At the ωB97M-V//ωB97X-D3(BJ) level, gaseous CH2F2 (name: difluoromethane) shows a fluorine 2p content of the orbital vacated by vertical electron removal of 57 %, a hydrogen 1s content of the orbital vacated by vertical electron removal of 25 %, a carbon 2p content of the orbital vacated by vertical electron removal of 15 % and a root-mean-square (RMS) radius of the orbital from which the electron is removed in vertical ionization of 1.4 Å. According to ωB97M-V//ωB97X-D3(BJ), gaseous SnF4(OH2) (name: aquatetrafluorotin) has a fluorine 2p content of the orbital vacated by vertical electron removal of 73 %, an oxygen 2p content of the orbital vacated by vertical electron removal of 26 % and a root-mean-square (RMS) radius of the orbital from which the electron is removed in vertical ionization of 2.1 Å.